DFT results

| formula | symmetry | case | functional | remark | result |
|---|---|---|---|---|---|
| reactant complex of the gas-phase abstraction Rh(MeCp)(chd) + Br → Rh(cyclo[CH2CHCHCHCHCH])(MeCp) + HBr | - | doublet; chd: 1,3-cyclohexadiene | PW6B95-D3(BJ)//ωB97X-D3(BJ) | not checked against measurements | enthalpy at 298 K relative to the separated reactants -132.8 kJ/mol |
| orthorhombic HfO$_2$ | Pca2$_1$ | lutetium-on-hafnium substitution, charge +1, spin 1, about C1 symmetry, nucleus: O with 3 Hf at 2.05 to 2.29 Å, 2.36 Å from the atom with the most spin | r2SCAN on HSE06 geometries | a lower, rearranged state exists; the electron may be partly the host's own; in a test radical the isotropic part was over 25% off the all-electron value | isotropic ¹⁷O hyperfine coupling a -25.3 MHz; axial ¹⁷O hyperfine coupling b (A∥ = a + 2b) -24.6 MHz |
| polar orthorhombic (Pca21) Hf$_{0.5}$Zr$_{0.5}$O$_2$ | - | polar-phase (011) in-plane lattice, ε$_∥$ = -2%, this phase in its lowest-energy epitaxial orientation, single quasirandom Hf$_{16}$Zr$_{16}$O$_{64}$ supercell | r2SCAN+rVV10 | not checked against measurements | shortest edge of the pseudocubic cell 5.047 Å; middle edge of the pseudocubic cell 5.054 Å; longest edge of the pseudocubic cell 5.145 Å |
| surface reaction SiH$_2$Cl$_2$_ad → SiHCl$_2$_ad + H_ad on Si-terminated WSi$_2$(112) (tetragonal phase) in the presence of 12.9 coadsorbed O per nm² | - | 1.24 nm² surface supercell | rev-vdW-DF2 | not checked against measurements; the surface itself rearranges; may include a further rebuilding of the surface | reaction energy (each species adsorbed separately) -0.30 eV |
| GeO2 on Ge(001) | - | O atom (bonded to 2 Ge at 1.76 Å with an angle of 136°; 3.5 Å from the defect's centre; 0.9 Å into the amorphous GeO2 from the interface) at a Ge dangling bond (backed by three Ge) (charge 0; spin moment 1 μB; 1.5 Å into the Ge from the interface) in a stack | r2SCAN ΔSCF on HSE06 geometries | atoms' shifts narrowly missed their lab check; one small model of the interface; the mean of any spin-split line | core-level O 1s binding-energy shift (relative to the same atom without the defect) -0.07 eV |
| a-In-Ga-O (cation ratio In:Ga = 2:1) | - | O atom (of a hydroxyl; neighbours Ga at 1.93 Å (which has 5 O), In at 2.34 Å (6 O), In at 2.40 Å (5 O); H at 0.984 Å; 0.98 Å from the defect) at interstitial H (charge -1; as a hydroxyl; nearest metals Ga at 2.4 Å, In at 2.5 Å, In at 2.7 Å, In at 2.9 Å and In at 3.0 Å) | LAK ΔSCF on r2SCAN geometries | a learned potential made the glass; the structure isn't a minimum in HSE06; it may ionize in a larger cell; metals trap two of the electrons, and in HSE06 such forms are almost never as stable as charge +1; without the cell's charged background, about 0.2 eV higher per unit of positive charge | core-level O 1s binding-energy shift (relative to its element's mean in the defect-free film) 1.84 eV |
| zinc-blende SiGe | - | complex of a phosphorus-on-silicon substitution and a germanium-site vacancy, ordered compound, not a random alloy, M$_{tot}$(q = 0) = 1 μB, M$_{tot}$(q = -1) = 0 μB | HSE06 hybrid DFT | the same atoms are lower as another defect; such energies were too low in their lab check | vertical emission energy if radiative (electron capture at charge 0) 0.31 eV; vertical photoionization energy (electron release from charge -1) 0.88 eV; vertical emission energy if radiative (hole capture at charge -1) 0.21 eV; vertical photoionization energy (hole release from charge 0) 0.78 eV |
| amorphous SiO2 with 4.1 F per nm² | - | etch step (*O)2SiF2 + Cl2(g) → (*O)SiClF2 + *OCl (Cl2 breaking the Si-O back bond; once the site has reacted with 1 HF), at a site where one Si atom starts bonded to F at 1.56, F at 1.57, O at 1.60, O at 1.60 Å, 1.45 nm² cell | RPBE//r2SCAN+rVV10 | not checked against measurements; one patch of a glass that a learned potential made; one site of one small amorphous model; the surface is metastable, as it has a lower form | adsorption energy before reaction (negative if bound) 0.25 eV; reaction energy (from the separated reactants to the product) 2.13 eV; reaction energy (from the separated reactants to the product, at the best site found) 1.42 eV |